According to r²SCAN, with the LDA for the positron, unrelaxed, lanthanum dialuminide in No. 191 (vacancy: Al) has a positron lifetime at the Al vacancy of 260 ps.